Computed values

| compound | space group | system | functional | remark | surface formation energy [J/m^2] |
|---|---|---|---|---|---|
| HfZrMoZn | P4mm | (110) surface, 9.5 Å film | MACE-MPA-0 (machine-learned potential) | - | 1.8 |
| AgNaC$_{2}$ | P4/mmm | (110) face, slab thickness = 10.5 Å | PBEsol+D3(BJ) | doubtful: it includes the strain energy of another functional's geometry | 0.4 |